Calculated properties

r2SCAN+rVV10 run on hydroxylated wurtzite ZnO(0001), with 5.6 bridging OH per nm², reaction OH* + MeOH → OMe* + H2O (surface group's replacement), 1.08 nm² cell (remark: the polar slab has an unscreened field; the saddle may be that of another motion) finished: H-O distance at the transition state (a bond that the reaction forms) = 1.36 Å, Zn-O distance at the transition state (a bond that the reaction forms) = 2.04 Å, O-H distance at the transition state (a bond that the reaction breaks) = 1.09 Å, Zn-O distance at the transition state (a bond that the reaction breaks, shortest of 3) = 2.00 Å, Zn-O distance at the transition state (a bond that the reaction breaks, longest of 3) = 3.28 Å, lower bound on the transition state's imaginary frequency = 41 cm-1
rev-vdW-DF2 run on CH3C(CH2)CH3 adsorbed on the Si-terminated Mo3Si(110) surface precovered with 14.8 Si atoms/nm², 1.35 nm² cell (remark: the surface itself rearranges; the layer rearranges into a higher form than its reference, and a lower one may exist; an adsorbed state may be short-lived; the layer has a lower arrangement that the search missed) finished: net Bader charge on the adsorbate = -1.15 e, work function change on adsorption = -0.42 eV, highest harmonic wavenumber of the adsorbate = 2997 cm-1
LAK on r2SCAN geometries run on amorphous In-Ga-Zn oxide (In:Ga:Zn = 1:3:2), Ga atom (neighbours O at 1.82, 1.85, 1.85 and 1.92 Å; nearest metal In at 3.01 Å; 4.56 Å from the defect) at an O vacancy with one H 2.4 Å away (charge 0; as H on metal; the missing O was bonded to 2 In, 1 Ga and 1 Zn; the metals nearest to the vacant site are In at 2.0 Å, In at 2.1 Å, Ga at 2.2 Å, Zn at 2.5 Å and Zn at 3.6 Å) (remark: a learned potential made the glass; this form is never the stable one in HSE06) finished: net s spin on the atom (in its PAW sphere) = 0.007 electrons, net p spin on the atom (in its PAW sphere) = 0.008 electrons, net d spin on the atom (in its PAW sphere) = 0.001 electrons
RPBE run on diffusion of the interstitial B along the (113) twin boundary in C54 TiSi2, with a the shortest axis and c the longest (remark: not checked against measurements) finished: migration barrier (along [1-10]) = 1.16 eV, migration barrier (in the plane, perpendicular to [1-10]) = 1.55 eV, migration barrier in the easiest direction minus the bulk's = -0.44 eV, migration barrier in the easiest direction minus the bulk's, plus the segregation energy = -1.16 eV
r²SCAN run on amorphous In-Ga-Zn-O (In:Ga:Zn = 2:3:1), Ga atom (bonded to 4 O; 2.26 Å from the defect) at interstitial H (charge -1; as H on metal; nearest metals Ga at 1.6 Å, Ga at 2.3 Å, Ga at 2.5 Å, Ga at 2.7 Å and Ga at 3.0 Å) (remark: not checked against measurements; a learned potential made the glass; usually not the lowest form at this charge; without the cell's charged background, about 0.2 eV higher per unit of positive charge; with the core hole its sign may differ) finished: initial-state Ga 1s binding-energy shift (relative to its element's mean in the defect-free film) = -0.27 eV, initial-state Ga 1s binding-energy shift (relative to the same atom without the defect) = -0.10 eV
PBEsol on HSE06 geometries run on non-crystalline Al2O3 layer over a non-crystalline SiO2 underlayer, O vacancy with added 2 H (charge +4; 2.0 Å into the amorphous Al2O3 from the interface; nearest its centre are O at 1.2 Å, H at 1.7 Å and Al at 1.8 Å) in a stack (remark: atoms' shifts narrowly missed their lab check; one small model of the interface; includes a wider rearrangement of the stack; an unsure alignment; atoms move off their sites; the passivant doesn't stay bonded at the defect) finished: initial-state O 1s binding-energy shift caused by the defect (one atom 2.7 Å from the defect's centre) = 2.14 eV, initial-state O 1s binding-energy shift caused by the defect (one atom 3.0 Å from the defect's centre) = 3.64 eV, initial-state Al 2p binding-energy shift caused by the defect (one atom 3.1 Å from the defect's centre) = 3.45 eV, initial-state O 1s binding-energy shift caused by the defect (one atom 3.3 Å from the defect's centre) = 2.49 eV, initial-state Al 2p binding-energy shift caused by the defect (one atom 3.3 Å from the defect's centre) = 1.99 eV, initial-state Si 2p binding-energy shift caused by the defect (one atom 3.3 Å from the defect's centre) = 3.19 eV
r²SCAN run on 4H-silicon carbide, missing C atom neighboring substitutional Cl on the C site, 4H polytype, charge +2, C1 symmetry, atom: the defect's Cl, with 4 Si as neighbours finished: single-atom (Einstein) wavenumber (stiffest axis, with all other atoms held) = 306 cm-1, single-atom (Einstein) wavenumber (middle axis, with all other atoms held) = 303 cm-1, single-atom (Einstein) wavenumber (softest axis, with all other atoms held) = 267 cm-1
HSE06-D3(BJ)//r2SCAN+rVV10 run on hydroxylated monoclinic HfO2(-111), with 2.3 terminal OH and 2.3 bridging OH per nm², reaction O-H* + InCl3 → O-InCl2* + HCl (first ligand exchange), 1.31 nm² cell (remark: not checked against measurements) finished: adsorption energy before reaction (negative if bound) = -2.95 eV, reaction energy (from the separated reactants to the separated products) = -0.78 eV, reaction energy (from the separated reactants to the separated products, at the best site found) = -1.08 eV, reaction energy (from the separated reactants to the adsorbed products, before desorption) = -1.13 eV, desorption energy of the gaseous product = 0.35 eV
optB88-vdW//rev-vdW-DF2 run on HCO on Ru(0001) with 1.3 hfac nm⁻² preadsorbed, 1.59 nm² cell, hfac: hexafluoroacetylacetonate (remark: the same calculation in rev-vdW-DF2 missed its lab check on clean surfaces) finished: formation energy (against CH4(g), H2O(g) and H2(g)) = 1.06 eV
HSE06 ΔSCF on r2SCAN geometries run on tetragonal strontium titanate (I4/mcm), substitutional Cr on the Ti site, charge +2, atom: Ti with 6 O at 1.82 to 2.21 Å, 3.9 Å from the defect (remark: such values missed their lab check, which had only other elements; metastable, as the same atoms form a lower defect) finished: core-level Ti 2p binding-energy shift (relative to the perfect crystal) = -0.10 eV
HISS run on α-gallium nitride, missing Ga atom neighboring substitutional Al on the Ga site, net spin 1 μB at charge -2 and 0 μB at charge -3 finished: mass-weighted displacement ΔQ between the charge states (-2/-3) = 1.68 amu^½ Å, largest displacement of an atom between the charge states (-2/-3) = 0.11 Å
G0W0@ωB97X-D3(BJ)//ωB97X-D3(BJ) run on gaseous Pt(CO)3(CNMe), name: tricarbonyl(methyl isocyanide)platinum (remark: not checked against measurements) finished: binding energy of occupied level 1 (counted from the highest, with levels of like energy grouped) = 8.3 eV, binding energy of occupied level 2 (counted from the highest, with levels of like energy grouped) = 10.4 eV, binding energy of occupied level 3 (counted from the highest, with levels of like energy grouped) = 13.3 eV, binding energy of occupied level 4 (counted from the highest, with levels of like energy grouped) = 15.2 eV, binding energy of occupied level 5 (counted from the highest, with levels of like energy grouped) = 15.4 eV, binding energy of occupied level 6 (counted from the highest, with levels of like energy grouped) = 15.6 eV
r2SCAN+rVV10 run on clean Si(001)-2×1, strained by −1.5% in its plane, neutral As atom on Si's site, 2.29 nm² cell (remark: a carrier lies partly on the slab's underside; its k-points omit Γ, so the gap may be too wide) finished: highest occupied level of the slab (with As in the top atomic layer, relative to vacuum) = -5.32 eV, lowest unoccupied level of the slab (with As in the top atomic layer, relative to vacuum) = -4.65 eV, highest occupied level of the slab (with As in the second atomic layer, relative to vacuum) = -5.07 eV, lowest unoccupied level of the slab (with As in the second atomic layer, relative to vacuum) = -4.69 eV
LAK on r2SCAN geometries run on InN (P63mc) with Sn on 2.78% of the In sites (8.9×10²⁰ cm⁻³), periodic array of neutral dopants, at the undoped r2SCAN lattice, no spin-orbit coupling (remark: the same calculation in HSE06 missed its lab check) finished: optical effective mass along c (undoped host with as many electrons in rigid bands) = 0.391 m_e, optical effective mass perpendicular to c (undoped host with as many electrons in rigid bands) = 0.425 m_e
r2SCAN+rVV10 run on Re_4 cluster on monolayer MoS2 (remark: this method missed its lab check; reactions weren't searched for, so a lower one may exist) finished: energy of a form that breaks surface bonds, relative to the lowest intact form = -0.95 eV
r2SCAN on HSE06 geometries run on alpha-alumina (R-3c), substitutional La on the Al site neighboring substitutional Cl on the O site, charge 0, spin 1/2, about C1 symmetry, nucleus: Al with 6 O at 1.80 to 2.03 Å, 4.9 Å from the atom with the most spin (remark: this charge is never the stable one) finished: quadrupole coupling eQVzz/h of ²⁷Al = -5.75 MHz, net spin on the atom (in its Voronoi cell) = 0.008 electrons